Calculated properties

crystal	symmetry	case	method	remark	result
In(OH)<sub>2</sub>(H<sub>2</sub>O)–AsH<sub>2</sub> + H2O (aqueous In–As cleavage assisted by NH<sub>3</sub>, InAs cluster model)	-	1 M etchant, 3 more waters treated explicitly, bond from the metal to the incoming group forms first	r2SCAN-D4/SMD//B3LYP-D4	this method missed its lab check; includes the metal's uptake of water; the metal may hold too few waters	Gibbs energy of the third intermediate relative to the separated reactants (with the bond whole and no new group other than water on the metal, 25 °C) 34.6 kJ/mol; product-complex free energy at 25 °C, referenced to the free reactants 30.7 kJ/mol
rutile MgF2	P42/mnm	As on Mg's site	DD-RSH-CAM	-	luminescence band width at room temperature for capture of a hole by the defect with charge 0 1.00 eV